{"formula": "MnFeCo2Ni4 intermetallic", "sg": "Pmm2", "case": "+0.5% (010) biaxial strain", "xc": "PET-OMat-S (machine-learned potential)", "energy relative to the unstrained cell [meV/atom]": 0.336, "mean in-plane stress, positive in tension [GPa]": 0.954}
{"formula": "stannite Cu2ZnGeTe4", "case": "uniaxial [001] strain of -1.5%", "xc": "r2SCAN", "energy relative to the unstrained cell [meV/atom]": 0.773, "uniaxial stress, positive in tension [GPa]": -0.615}
{"formula": "Pt", "sg": "Fm-3m", "case": "at 10 GPa", "xc": "LDA+SOC", "density of states within about 0.2 eV of the Fermi level [states/eV per atom]": 1.563, "mean Fermi velocity [10⁵ m/s]": 4.122}
{"formula": "Ba2HfZrO6 (barium hafnium zirconium oxide)", "sg": "P4/mmm", "case": "-1.5% [110] uniaxial strain, lateral dimensions fixed", "xc": "SevenNet-0 (machine-learned potential)", "energy relative to the unstrained cell [meV/atom]": 3.034, "uniaxial stress, positive in tension [GPa]": -4.347}